Simulation summary

Formula	Symmetry	Theory	Shear modulus G [GPa]	Modulus of elasticity [GPa]
MgZn3Se4	I-42m	r2SCAN+rVV10	25	67
TiVTc₂	P4/mmm, No. 123	r²SCAN	102	269
Cs2GeCl3F	Pnma	r²SCAN	6	15
Pb₄Sn₂Sb₂O₁₃	C222₁, No. 20	r²SCAN	74	190